Calculated properties

According to PBE-D4, Mg2(O₂C–C≡C–CO₂)₂(dabco) has a binding of NF3 of 16.6 kJ/mol, a density of 0.752 g/cm³, a largest sphere that fits of 6.91 Å and a largest sphere that passes of 5.7 Å.